HfIrCuAl [F$\bar{4}$3m, no. 216], Zr-on-Hf substitution, substitution level 1/8 by r2SCAN meta-GGA -> substitution energy 0.07 eV
Ba$_3$Ge$_2$Si$_2$ [Immm, no. 71], As-on-Si substitution, substitution level 1/10 by optB88-vdW (remark: doubtful: it includes the strain energy of another functional's geometry) -> substitution energy -0.69 eV
TiNbCo$_6$ [Fm$\bar{3}$m, no. 225], vanadium-on-Ti substitution, substitution level 1/4 by DFT (PBEsol) -> substitution energy 0.37 eV
Sn$_5$Ge$_5$Si$_2$ [Pm, no. 6], Bi-on-Ge substitution (next to 1 Ge and 3 Sn), substitution level 1/10 by PET-OMat-S (machine-learned potential) -> substitution energy 0.63 eV
CaFeCoC$_2$ [I$\bar{4}$m2, no. 119], Sr-on-Ca substitution, substitution level 1/5 by r2SCAN meta-GGA -> substitution energy 0.28 eV
In$_6$As$_5$Sb [P$\bar{1}$, no. 2], S-on-As substitution (site 2 of 3), substitution level 1/10 by PET-MAD-S 1.6 (machine-learned potential) -> substitution energy -1.10 eV
monoclinic barium iridate [C2/m, no. 12], Co-on-Ir substitution (site 2 of 4), substitution level 1/6 by r2SCAN meta-GGA -> substitution energy -1.59 eV
D03 triiron aluminide, Cr-on-Al substitution, substitution level 1/8 by SCAN+rVV10 (remark: doubtful: it includes the strain energy of another functional's geometry) -> substitution energy 0.85 eV
CaMgGa$_2$ [Fm$\bar{3}$m, no. 225], In-on-Mg substitution, substitution level 1/8 by DFT-LDA (remark: doubtful: it includes the strain energy of another functional's geometry) -> substitution energy 0.33 eV
TiGa$_6$ [P6$_3$/mmc, no. 194], Nb-on-Ti substitution, substitution level 1/6 by HSE06 hybrid DFT -> substitution energy 0.43 eV
A15 Mo$_3$Pt, Zn-on-Pt substitution, substitution level 1/8 by DFT (PBEsol) -> substitution energy 0.50 eV
As$_3$Se$_2$ [R$\bar{3}$m, no. 166], P-on-As substitution (3-fold site), substitution level 1/21 by HSE06+D3(BJ) -> substitution energy 0.17 eV
WNi7 [P-6m2], Mn substituting for Ni (site 3 of 3), 1 in 21 by vdW-DF-cx (remark: doubtful: it includes the strain energy of another functional's geometry) -> substitution energy 0.35 eV
double perovskite Ba$_2$YSbO$_6$ [Fm$\bar{3}$m, no. 225], Bi-on-Sb substitution, substitution level 1/4 by DFT (PBEsol) -> substitution energy 2.63 eV
TiTa$_2$NbC$_4$ [P4mm, no. 99], Mo-on-Ta substitution (site 1 of 2), substitution level 1/8 by r2SCAN meta-GGA (remark: doubtful) -> substitution energy 1.55 eV
CdHg$_2$Te$_3$ [Pmm2, no. 25], Se-on-Te substitution (site 2 of 4), substitution level 1/12 by r2SCAN+D4 -> substitution energy -0.07 eV